Task: estimate the CCSD(T)//ωB97X-D3(BJ) result for the gas-phase abstraction SiH(CH3)3 + CH3 → Si(CH3)3 + CH4 (remark: the same calculation in ωB97M-V missed its lab check on activation energies).
Answer: enthalpy of the doublet transition state relative to the separated reactants at 298 K 40.5 kJ mol⁻¹

Q: What does RPBE//rev-vdW-DF2 give for CHOH adsorbed on Ru(10-15) precovered with 1.8 acac per nm² (1.69 nm² cell, acac: acetylacetonate) (remark: the same calculation in rev-vdW-DF2 missed its lab check on clean surfaces; the clean surface's cell may differ in width)?
A: The ΔE_ads relative to the clean surface (positive = weaker adsorption) is 0.06 eV.